{"compound": "ordered Cs0.5K0.5InCl3", "space_group": "R3", "method": "r2SCAN", "density [g/cm³]": 3.151, "mean distance to the nearest neighbour [Å]": 2.754, "lattice constant a [Å]": 7.887, "lattice constant c [Å]": 18.03, "mean distance from K to its 6 nearest neighbours [Å]": 3.291, "mean distance from Cs to its 6 nearest neighbours [Å]": 3.604}
{"compound": "SrTiGe", "space_group": "P4/nmm", "method": "PBEsol", "density [g/cm³]": 4.340, "mean distance to the nearest neighbour [Å]": 2.824, "lattice constant a [Å]": 4.194, "lattice constant c [Å]": 9.053, "mean distance from the Ti site to its 4 nearest neighbours [Å]": 2.618}
{"compound": "Hf2CrPd", "space_group": "Fm-3m", "method": "PBEsol", "density [g/cm³]": 12.87, "mean distance to the nearest neighbour [Å]": 2.784, "lattice constant a [Å]": 6.431, "mean distance from the Cr site to its 8 nearest neighbours [Å]": 2.784}
{"compound": "Mn9Co2Pt", "space_group": "P-3m1", "method": "PBEsol", "density [g/cm³]": 10.46, "mean distance to the nearest neighbour [Å]": 2.389, "lattice constant a [Å]": 4.957, "lattice constant c [Å]": 6.026, "mean distance from Co to its 12 nearest neighbours [Å]": 2.454, "mean distance from Pt to its 12 nearest neighbours [Å]": 2.512}
{"compound": "Ga3Sb3Te4Se2", "space_group": "P-1", "method": "PBEsol", "density [g/cm³]": 6.425, "mean distance to the nearest neighbour [Å]": 2.912, "lattice constant a [Å]": 7.315, "lattice constant b [Å]": 7.325, "lattice constant c [Å]": 7.341, "mean distance from the Sb site to its 6 nearest neighbours [Å]": 3.022}
{"compound": "ordered Zr0.5Ti0.5GeSb", "space_group": "P4mm", "method": "r2SCAN", "density [g/cm³]": 7.304, "mean distance to the nearest neighbour [Å]": 2.798, "lattice constant a [Å]": 3.761, "lattice constant c [Å]": 8.483, "mean distance from the Ti site to its 9 nearest neighbours [Å]": 2.841}
{"compound": "Ti2Au4Ni2B", "space_group": "I4/mmm", "method": "r2SCAN", "density [g/cm³]": 12.59, "mean distance to the nearest neighbour [Å]": 2.246, "lattice constant a [Å]": 6.015, "lattice constant c [Å]": 7.374, "mean distance from the Au site to its first shell of neighbours [Å]": 2.201}
{"compound": "Hf3Ge3N8", "space_group": "R-3m", "method": "r2SCAN", "density [g/cm³]": 8.800, "mean distance to the nearest neighbour [Å]": 2.036, "lattice constant a [Å]": 6.073, "lattice constant c [Å]": 15.34, "mean distance from Ge to its 4 nearest neighbours [Å]": 2.045, "mean distance from Hf to its 4 nearest neighbours [Å]": 2.089}
{"compound": "Zr4PdHg", "space_group": "P4/mmm", "method": "r2SCAN", "density [g/cm³]": 8.764, "mean distance to the nearest neighbour [Å]": 2.989, "lattice constant a [Å]": 3.333, "lattice constant c [Å]": 11.46, "mean distance from the Hg site to its 12 nearest neighbours [Å]": 3.157}
{"compound": "Ag2TiS3", "space_group": "Cc", "method": "HSE06", "density [g/cm³]": 4.325, "mean distance to the nearest neighbour [Å]": 2.342, "lattice constant a [Å]": 6.813, "lattice constant b [Å]": 12.27, "lattice constant c [Å]": 6.927, "β of the conventional cell [°]": 107.3}
{"compound": "AgPt7Ge2", "space_group": "Cm", "method": "r2SCAN", "density [g/cm³]": 16.47, "mean distance to the nearest neighbour [Å]": 2.507, "lattice constant a [Å]": 7.858, "lattice constant b [Å]": 8.012, "lattice constant c [Å]": 5.547, "β of the conventional cell [°]": 110.8}
{"compound": "Ga7AlAs7Bi", "space_group": "R3m", "method": "r2SCAN", "density [g/cm³]": 5.433, "mean distance to the nearest neighbour [Å]": 2.468, "lattice constant a [Å]": 4.067, "lattice constant c [Å]": 79.89, "mean distance from the Bi site to its 4 nearest neighbours [Å]": 2.652}
{"compound": "In4AlP3Sb2", "space_group": "Imm2", "method": "r2SCAN", "density [g/cm³]": 4.862, "mean distance to the nearest neighbour [Å]": 2.603, "lattice constant a [Å]": 4.288, "lattice constant b [Å]": 4.317, "lattice constant c [Å]": 30.35, "mean distance from the P site to its 4 nearest neighbours [Å]": 2.566}
{"compound": "CsRbCdMg2O4", "space_group": "Cm", "method": "r2SCAN", "density [g/cm³]": 4.815, "mean distance to the nearest neighbour [Å]": 2.234, "lattice constant a [Å]": 13.93, "lattice constant b [Å]": 3.472, "lattice constant c [Å]": 6.579, "β of the conventional cell [°]": 106.0}
{"compound": "Nb3HfCN3", "space_group": "I4mm", "method": "r2SCAN", "density [g/cm³]": 9.555, "mean distance to the nearest neighbour [Å]": 2.211, "lattice constant a [Å]": 4.448, "lattice constant c [Å]": 8.982, "mean distance from the Nb site to its 6 nearest neighbours [Å]": 2.233}
{"compound": "ordered Au4Sn0.5Si0.5", "space_group": "P-42m", "method": "r2SCAN", "density [g/cm³]": 14.52, "mean distance to the nearest neighbour [Å]": 2.531, "lattice constant a [Å]": 5.989, "lattice constant c [Å]": 5.493, "mean distance from Si to its 8 nearest neighbours [Å]": 2.513, "mean distance from Sn to its 8 nearest neighbours [Å]": 2.723}
{"compound": "RbTaF6", "space_group": "Fm-3m", "system": "-1% uniaxial strain along [001]", "method": "r2SCAN", "density [g/cm³]": 3.032, "mean distance to the nearest neighbour [Å]": 2.014, "shortest distance from Ta to its first shell of neighbours [Å]": 1.906, "longest distance from Ta to its first shell of neighbours [Å]": 1.907, "mean transverse strain [%]": 0.058}
{"compound": "YZr2N3", "space_group": "P-3m1", "method": "r2SCAN", "density [g/cm³]": 6.792, "mean distance to the nearest neighbour [Å]": 2.317, "lattice constant a [Å]": 3.298, "lattice constant c [Å]": 8.132, "mean distance from the Zr site to its 6 nearest neighbours [Å]": 2.303}
{"compound": "ordered Ba0.5Ca0.5AuP", "space_group": "P-3m1", "method": "r2SCAN", "density [g/cm³]": 7.577, "mean distance to the nearest neighbour [Å]": 2.761, "lattice constant a [Å]": 4.345, "lattice constant c [Å]": 8.490, "mean distance from the Au site to its 3 nearest neighbours [Å]": 2.510}
{"compound": "Zr6ZnP2", "space_group": "P-62m", "method": "r2SCAN", "density [g/cm³]": 6.468, "mean distance to the nearest neighbour [Å]": 2.755, "lattice constant a [Å]": 7.310, "lattice constant c [Å]": 3.743, "mean distance from the Zn site to its 6 nearest neighbours [Å]": 2.657}
{"compound": "ordered Al2STe1.5Se0.5", "space_group": "P1", "method": "r2SCAN", "density [g/cm³]": 3.709, "mean distance to the nearest neighbour [Å]": 2.354, "lattice constant a [Å]": 6.875, "lattice constant b [Å]": 6.999, "lattice constant c [Å]": 7.137, "mean distance from Se to its 3 nearest neighbours [Å]": 2.463}
{"compound": "ordered Sc0.5In0.25Ga0.25N", "space_group": "P2/m", "method": "PBEsol", "density [g/cm³]": 6.178, "mean distance to the nearest neighbour [Å]": 2.209, "lattice constant a [Å]": 5.372, "lattice constant b [Å]": 3.187, "lattice constant c [Å]": 5.513, "β of the conventional cell [°]": 109.8}
{"compound": "ordered CsPbI1.5ClBr0.5", "space_group": "Amm2", "method": "r2SCAN", "density [g/cm³]": 4.696, "mean distance to the nearest neighbour [Å]": 3.152, "lattice constant a [Å]": 6.405, "lattice constant b [Å]": 12.11, "lattice constant c [Å]": 11.05, "mean distance from Cl to its 2 nearest neighbours [Å]": 2.880}
{"compound": "NaSr2InI6", "space_group": "R3", "method": "r2SCAN", "density [g/cm³]": 3.936, "mean distance to the nearest neighbour [Å]": 3.272, "lattice constant a [Å]": 8.361, "lattice constant c [Å]": 22.46, "mean distance from I to its 4 nearest neighbours [Å]": 3.338}